DFT results

We ran r2SCAN on YMn2Si (11-20) (R3m) (7.7 Å film) (remark: doubtful: it includes the strain energy of another functional's geometry) and found that its surface formation energy is 1.48 J/m2.

When AuGaSe2 (010) (Pna2_1) (12.8 Å film) is calculated with LDA (remark: doubtful: it includes the strain energy of another functional's geometry), the surface formation energy is 0.28 J/m2.